Al$_2$C in P6$_3$/mmc by DFT-PBEsol => density of states within about 0.2 eV of the Fermi energy 0.063 states/eV per atom
ordered ZrSb$_{0.5}$P$_{0.5}$ in P6$_3$/mmc by BEEF-vdW => density of states within about 0.2 eV of the Fermi energy 0.263 states/eV per atom
Sr2PdAg in Fm-3m, (110) surface, 10.6 Å film by DFT-PBEsol => density of states within about 0.2 eV of the Fermi energy 0.491 states/eV per atom
MgPt5Ag2 in I4/mmm, (100) surface, 7.9 Å film by r²SCAN+SOC => density of states within about 0.2 eV of the Fermi energy 0.776 states/eV per atom
YZr$_3$C$_2$S$_2$(11-20) slab in P3m1, 5.2 Å film by DFT-r2SCAN => density of states within about 0.2 eV of the Fermi energy 0.543 states/eV per atom
MnFeHfSi$_2$ in I-4m2 by DFT-PBEsol => density of states within about 0.2 eV of the Fermi energy 0.601 states/eV per atom, DOS spin polarization near E$_F$ -33.94 %, Hill-averaged shear modulus G$_H$ 85.63 GPa, Young's modulus (Voigt–Reuss–Hill average) 223.4 GPa, elastic stiffness coefficient c$_{11}$ 280.9 GPa, elastic stiffness coefficient c$_{12}$ 155.4 GPa
face-centered cubic palladium(311) slab, 10.5 Å film by OFR2 => density of states within about 0.2 eV of the Fermi energy 2.191 states/eV per atom
RhPt$_2$Ni$_2$Al$_5$, (110) slab, about 8 Å thick (on the ordered crystal's own axes), with Ag for the outermost Pt by DFT-PBEsol => density of states within about 0.2 eV of the Fermi energy 0.437 states/eV per atom
Au$_2$Ag(100) slab in Cmcm, 10.2 Å film by DFT-HSE06 => density of states within about 0.2 eV of the Fermi energy 0.237 states/eV per atom
BaScSi in P4/nmm by TM => density of states within about 0.2 eV of the Fermi energy 1.028 states/eV per atom
TaNbAgS4 in P3m1 by HSE06+D3(BJ) => density of states within about 0.2 eV of the Fermi energy 0.297 states/eV per atom
RuPt(10-11) slab in R-3m, 7.0 Å film by DFT-PBEsol => density of states within about 0.2 eV of the Fermi energy 1.205 states/eV per atom